{"compound": "a free-standing (101) film of 8 cation layers cut from polar orthorhombic (Pca21) HfO2", "system": "polar axis c, with 3 H2O taken up on each face per 36 Å² cell", "method": "r²SCAN on r²SCAN+rVV10 geometries", "remark": "the same calculation in r2SCAN+rVV10 missed its lab check; includes the effect of the field from its faces' net charge; it may have no barrier to the lower form; only metastable", "integral adsorption energy per H2O, starting from the uncovered film (negative for exothermic uptake) [eV]": -1.473}
{"compound": "unsupported (011) nanosheet comprising 8 cationic layers of orthorhombic Pca21-ZrO2", "system": "c as the polar axis, uptake of 3 HF per surface in a 38 Å² cell", "method": "PBEsol on r²SCAN+rVV10 geometries", "remark": "not checked against measurements; includes the effect of the field from its faces' net charge; rough, as the bare film leaves this phase", "integral adsorption energy per HF, starting from the uncovered film (negative for exothermic uptake) [eV]": -1.512}